DFT results

mBJ predicts that tetragonal SrAl₂ZrO₆ (space group I4̄2m, No. 121) (at 2.5 GPa) has a m_e* of 1.37 mₑ. PBE gives tetragonal LiLaHfZrO₆ (space group I4̄, No. 82) a V/N of 13 Å3/atom. PBE+U gives Eu2Ir3Al9 (space group Cmcm) a largest on-site spin moment of 6.690 μ_B. PET-OMat-S (machine-learned potential) gives rhombohedral Co₃GeSnS₂ (space group R3̄m, No. 166) (-0.5% biaxial strain in the (0001) plane) a V/N of 15 Å3/atom.